Computed values

Task: estimate the HSE06 ΔSCF on r2SCAN+rVV10 geometries result for a C atom (in C2H5; bonded to 2 H and C, and to In of the surface) of reacted ZnEt2 (split into C2H5Zn (on O) and C2H5 (on In)) on bare amorphous InGaZnO4 (coverage 0.86 per nm²) (remark: not checked against measurements; one small patch, and a learned potential made the glass; other products may be lower).
Answer: core-level C 1s binding-energy shift (relative to C bonded to 2 H, C and Zn in gaseous ZnEt2) 0.43 eV

Q: What does r2SCAN-D4//ωB97X-D3(BJ) give for the gas-phase dissociative ionization e⁻ + AlCl3(NHMe2) → AlCl3 + HNMe2⁺ + 2 e⁻ (remark: not checked against measurements)?
A: The thermochemical threshold Eth(0 K) is 9.79 eV.

Q: What does HSE06-D3(BJ)//r2SCAN+rVV10 give for the etch step F2(g) → F (on a further Si) + F (on its neighbour Si and the site's own Ge), with the surface's Si-Ge (the named bond) parted (the first reaction of F2 near the Ge-Si back bond of (*Si)2(*SiF)GeF; Ge in place of the reacting Si atom) on F-terminated Si(100)-(2×1), one F per dimer atom (lateral cell area of 1.18 nm²) (remark: not checked against measurements)?
A: The initial-state adsorption energy E_ads (negative values indicate binding) is 0.02 eV and the ΔE from the separated reactants to the product is -5.29 eV.

Task: estimate the DD-r2SCAN result for Cl on O's site next to interstitial H in alpha-Al2O3 [R-3c] (in its lowest form at each charge) (remark: not checked against measurements).
Answer: algebraically smallest eigenvalue of Pij, the elastic dipole tensor, in the 0 charge state (positive if the crystal expands) 16.1 eV, median of the three elastic dipole tensor eigenvalues for the defect with charge 0 (positive when the crystal tends to expand) 30.2 eV and P1 in the 0 charge state (elastic dipole principal values ordered P1 ≥ P2 ≥ P3, positive for dilatation of the crystal) 37.9 eV

Q: What does transition-state theory on r2SCAN+rVV10 give for one molybdenum adatom on a 1×1 commensurate silver overlayer two atomic layers thick on Ru(0001) (remark: not checked against measurements; a lower site may have been missed; the adatom is metastable, as it's lower once it enters or rearranges the surface; the added element's arrangement is assumed; the prefactor is assumed, and may be tenfold off; only a scale, as the barrier is under 3 kT)?
A: The Γ_hop per path in the easiest direction at 25 °C is 3.5e+12 s⁻¹, the Γ_hop per path in the easiest direction at 100 °C is 4.9e+12 s⁻¹, the Γ_hop per path in the easiest direction at 250 °C is 7.8e+12 s⁻¹ and the Γ_hop per path in the easiest direction at 400 °C is 1.1e+13 s⁻¹.

Task: estimate the DFT (r2SCAN) result for an In atom (with a share of the trapped electrons; neighbours O at 2.13, 2.24 and 2.24 Å; nearest metal In at 2.82 Å; 2.6 Å from the defect) at interstitial H (charge -1; as a hydroxyl; nearest metals Ga at 2.4 Å, Ga at 2.5 Å, In at 2.6 Å, Ga at 2.7 Å and In at 2.9 Å) in a-In–Ga–Zn–O with cation ratio In:Ga:Zn = 1:4:1 (remark: such values missed their lab check, which had only other elements; a learned potential made the glass; metals trap two of the electrons, and in HSE06 such forms are almost never as stable as charge +1; includes a lasting rearrangement of the glass).
Answer: C_Q(¹¹⁵In) -353 MHz and EFG tensor asymmetry 0.36

Q: What does r2SCAN+rVV10 give for a free-standing SnO2(100) thin film (rutile, P42/mnm, 6 cation layers) (+2% in-plane biaxial strain, unpassivated) (remark: not checked against measurements; the k-mesh can miss a band edge)?
A: The two-surface average ionization energy (IE) is 8.32 eV, the E_vac − E_CBM averaged over both faces is 6.46 eV and the calculated energy band gap (counting any surface states) is 1.85 eV.

Q: What does rev-vdW-DF2 give for Al(CH3) adlayer on the Al-terminated RuAl (100) facet (simulation cell of 1.07 nm² in the surface plane) (remark: not checked against measurements; lies above a mixture of thinner and denser layers in rev-vdW-DF2)?
A: The E_form per adsorbate (mean, 1.9 nm⁻², reference states Al(s), CH4(g), H2(g)) is 0.39 eV, the E_form per adsorbate (mean, 2.8 nm⁻², reference states Al(s), CH4(g), H2(g)) is 0.34 eV, the E_form per adsorbate (mean, 3.7 nm⁻², reference states Al(s), CH4(g), H2(g)) is 0.32 eV and the E_form per adsorbate (mean, 5.6 nm⁻², reference states Al(s), CH4(g), H2(g)) is 0.29 eV.

Q: What does PBEsol + Landauer transport give for the Σ55 (9-52)[11-2] symmetric tilt grain boundary in bcc Mo (remark: the same calculation in r2SCAN missed its lab check)?
A: The resistance-area product is 0.943 fΩ m², the average reflection probability R is 54.0 % and the G/A (Landauer) is 0.5727 ×10¹⁵ S/m².

Q: What does DFT (PBEsol) give for the C11b-phase WSi2 bicrystal boundary of symmetric tilt type, with grain boundary plane (305) and rotation axis [010] (remark: not checked against measurements; a lower structure may exist)?
A: The grain boundary energy per unit area is 2.070 J/m².

Task: estimate the r2SCAN with spin–orbit coupling + Boltzmann transport with a constant relaxation time result for NaAg2 [Fd-3m] (crystal structure from r2SCAN) (remark: the same calculation in r2SCAN missed its lab check on Hall coefficients for a constant mean free path).
Answer: ordinary Hall effect (OHE) coefficient at 295 K (weak field, negative for electrons) -1.08 ×10⁻¹⁰ m³/C

Task: estimate the DFT (r2SCAN) result for H_i in a-Ga2O3 (q = -1, O–H group with O–Ga = 1.88, 1.88 Å and H···O = 1.6 Å to the next O) (remark: a learned potential made the glass; this method's wavenumbers just missed their lab check).
Answer: harmonic vibrational frequency of the O-H stretch 2740 cm-1, d_O-H 1.015 angstrom and Bader net charge on hydrogen 0.65 e

Q: What does r2SCAN molecular dynamics give for the Si primary knock-on atom (PKA) in SiC [P6_3mc] (4H, one of the inequivalent sites, 4 bonds to C, 192-atom cell, T = 0 K, recoil ~3° off [10-10], 17° off the vector to a bonded neighbor, impact parameter b = 0.5 Å for C lying 1.8 Å ahead) (remark: not checked against measurements)?
A: The stored defect energy after relaxation (24.8 eV PKA) is 6.43 eV, the stored defect energy after relaxation (27.1 eV PKA) is 11.78 eV and the stored defect energy after relaxation (29.7 eV PKA) is 11.82 eV.

Task: estimate the r2SCAN+rVV10 result for the reaction phenol → C6H5O* + H* (by C-H scission, on the surface's metal atoms) on bare TiN(100) slab (lateral cell area: 1.16 nm²).
Answer: C–H separation at the saddle point for the bond that breaks 1.62 angstrom and lower bound on the imaginary frequency along the reaction coordinate at the transition state 824 cm-1

Q: What does LC-ωPBE-D3(BJ)/SMD//B3LYP-D4 give for the aqueous cleavage of the Si-O bond of Si(OH)2-O in the ring Si(OH)2O(SiH2O)4 (a cluster model of SiO2) by acid hydrolysis with H3O⁺ (microsolvated by 3 extra waters, 1 mol/L etchant, associative route) (remark: this method missed its lab check; probably too high, as the hydronium must stay beside the bond)?
A: The ΔG(separated reactants → product complex) at 25 °C is 53.8 kJ mol⁻¹.

Task: estimate the B3LYP-D4/C-PCM with no outer waters result for [Mn(C3H4N2)(H2O)5]2+ (solvent: water) (octahedral, sextet, ligand bound by 1 ring N, protonated at ring N; ligand, in any protonation state: pyrazole).
Answer: highest normal-mode frequency (harmonic) 3831 cm-1

Task: estimate the HSE06 on r2SCAN geometries result for an O atom (bonded to 1 In and 3 Zn; 4.00 Å from the defect) at an O vacancy holding two H (charge +2; as one H on metal and a hydroxyl; the missing O was bonded to 2 Ga and 1 Zn; nearest metals Ga at 1.8 Å, Zn at 1.9 Å, Ga at 2.0 Å, Ga at 3.2 Å and Ga at 3.4 Å) in a-In–Ga–Zn–O with cation ratio In:Ga:Zn = 1:1:4 (remark: such values missed their lab check; a learned potential made the glass).
Answer: ¹⁷O quadrupolar coupling constant C_Q 1.93 MHz

Task: estimate the ωB97M-V without VV10//ωB97X-D3(BJ) result for gaseous TaCl4(OEt) (name: tetrachloro(ethoxo)tantalum).
Answer: electric dipole moment 3.71 D

Q: What does PBEsol + a Boltzmann size-effect model give for Ti3SiC2 [P63/mmc] (averaged over orientations, single crystal with fully diffuse surfaces) (remark: not checked against measurements; its bulk resistivity comes from a calculation that missed its lab check)?
A: The thin-film resistivity at 295 K and 5 nm thickness is 31.2 μΩ-cm, the thin-film resistivity at 295 K and 10 nm thickness is 23.6 μΩ-cm, the thin-film resistivity at 295 K and 20 nm thickness is 19.5 μΩ-cm and the thin-film resistivity at 295 K and 50 nm thickness is 17.1 μΩ-cm.

Q: What does r2SCAN+rVV10 on rescaled rev-vdW-DF2 geometries give for substitutional S at the Co site 3.0 Å below the Co/Si-terminated CoSi(100) surface (off-site relaxation of S) (remark: the same calculation in rev-vdW-DF2 missed its lab check on pure metals; the slab may have a lower magnetic state)?
A: The energy of the impurity at this site relative to the same kind of site 4.3 Å deep (negative means more stable here) is -1.00 eV.

Q: What does ωB97M-V//ωB97X-D3(BJ) give for gaseous TiCl4(OMe2) (name: tetrachloro(dimethyl ether)titanium)?
A: The energy change on structural relaxation of the cation after vertical ionization is -1.11 eV and the change in anion energy upon geometry optimization from the neutral structure is -0.54 eV.

Task: estimate the r2SCAN+rVV10 result for w-GaN with 6.25% O on the anion sublattice and 2.08% compensating vacancies on the cation sublattice (relaxed lattice, Ga47N45O3 simulation cell) (remark: not checked against measurements).
Answer: electromechanical coupling factor kt² 1.6 %

Task: estimate the DFT (r2SCAN) result for an O vacancy (charge +1; the missing O was bonded to 1 In and 2 Ga; nearest metals Ga at 1.8 Å, Ga at 2.1 Å, In at 2.6 Å, Ga at 3.3 Å and Zn at 3.6 Å) in amorphous In-Ga-Zn oxide (In:Ga:Zn = 3:2:1) (remark: not checked against measurements; a learned potential made the glass; it may ionize in a larger cell; this form is never the stable one in HSE06).
Answer: root-mean-square width of the entire electron spin resonance spectrum arising from indium, gallium and hydrogen hyperfine interactions 71.5 mT, rms width of the whole ESR spectrum from In, Ga and H hyperfine coupling with the dominant nucleus omitted 29.4 mT and PR_spin (fraction of cell, ≈170 atoms) 0.047

Task: estimate the DFT (r2SCAN) result for wurtzite Al0.67Sc0.33N containing 16.7 at.% gallium relative to total cations ((0001) growth plane, +1% biaxial strain, one quasi-random Al24Sc16Ga8N48 simulation cell, free of domain walls) (remark: not checked against measurements).
Answer: piezoelectric constant e33 2.59 C m⁻², piezoelectric constant e31 -0.64 C m⁻², piezoelectric constant e15 -0.17 C m⁻² and thin-film piezoelectric stress constant e31,f (clamped) -2.30 C m⁻²

Q: What does r2SCAN+rVV10 give for the reaction La* + 3 F* + 3 C2H6(g) → La vacancy + La(C2H5)3(g) + 3 HF(g) at a top La atom (originally bonded to 9 F) on LaF3(0001) (lateral cell area of 1.33 nm²) (remark: this method missed its lab check on which materials etch)?
A: The net reaction energy per atom removed is 14.64 eV.

Task: estimate the r2SCAN+rVV10 on rev-vdW-DF2 geometries result for an ordered monolayer of the phosphonic acid C2H7O3P (R-PO(OH)2 → RPO3H* + H*, R = ethyl, H* on a surface anion) on bare monoclinic HfO2(001) (3.79 molecules per nm², 1 per cell) (remark: this kind of calculation missed its lab check; such changes were mostly too negative).
Answer: work function shift relative to the uncoated surface, from the vacuum potential step in the absence of band bending -1.64 eV

Task: estimate the RPBE on rescaled r2SCAN geometries result for Al [Fm-3m].
Answer: bulk DOS at the Fermi level 0.411 states/(eV atom)

Q: What does ωB97X-D3(BJ) give for gaseous SnCl(NMe2) (name: chloro(dimethylamido)tin)?
A: The Sn–Cl separation is 2.377 angstrom, the Sn–N separation is 2.006 angstrom and the chlorine–tin–nitrogen angle is 97 °.

Task: estimate the HSE06 on r2SCAN geometries result for an O atom (bonded to 4 In; 3.68 Å from the defect) at interstitial H (charge -1; as a hydroxyl; nearest metals In at 2.7 Å, In at 2.7 Å, In at 2.9 Å, In at 3.0 Å and Ga at 3.0 Å) in amorphous In-Ga-Zn oxide (In:Ga:Zn = 3:1:1) (remark: such values missed their lab check; a learned potential made the glass; metals trap two of the electrons, and in HSE06 such forms are almost never as stable as charge +1).
Answer: ¹⁷O quadrupolar coupling constant C_Q 2.52 MHz

Q: What does transition-state theory on r2SCAN+rVV10 give for the reaction HfCp(NMe2)3 → Hf(C5H5)(NMe2)2* + NMe2* (HfCp(NMe2)3 = (cyclopentadienyl)tris(dimethylamido)hafnium) at a full inhibitor layer of hexanethiol (bound by HexSH → C6H13S* + ½ H2; 6.1 per nm²) on clean W(110) surface (1.48 nm² supercell, gas pressure 10 Pa) (remark: not checked against measurements; a structure isn't fully relaxed; a surface atom is drawn up, over an unknown barrier; from a constrained structure, not a true saddle; the final products' energy is unknown; with estimated vibrations)?
A: The log10 of the net rate per site in s⁻¹ at 150 °C, ignoring competing reactions is -132.1, the log10 of the net rate per site in s⁻¹ at 250 °C, ignoring competing reactions is -108.2 and the log10 of the net rate per site in s⁻¹ at 350 °C, ignoring competing reactions is -92.0.

Q: What does PBEsol on r2SCAN+rVV10 geometries give for an isolated slab with 5 metal-atom layers built from bulk P42/nmc ZrO2 in the (101) orientation (3.6 × 3.6 × 5.2 Å cell setting, +1.5% equibiaxial strain, adsorbate-free) (remark: not checked against measurements; it may have no barrier to the lower form; only metastable)?
A: The E_surf (mean of both faces, relative to the equally strained crystal) is 1.25 J/m², the energy above the unstrained bulk P21/c phase is 457.5 meV per cation and the magnitude of the vacuum-level offset between the two faces is 0.01 eV.

Q: What does PBE0-D3(BJ)//ωB97X-D3(BJ) give for the gas-phase dissociative ionization e⁻ + RuCp(SiH3)(CO)2 → Ru(SiH3)(CO)2 + Cp⁺ + 2 e⁻ (remark: not checked against measurements)?
A: The thermochemical threshold Eth(0 K) is 12.79 eV.